Calculations on Nb2PdSe4 (space group C2/m) (fixed Nb2PdTe4 cell) with optB86b-vdW (remark: doubtful: a control may not isolate what it is meant to, or may not be quite as described) yield a mean density of states in a window of roughly ±0.2 eV centred on E_F of 0.362 states/eV per atom. Calculations on AgIn3Sb2Te2 (space group P-4m2) with DFT-PBEsol yield a B_0 of 43 GPa.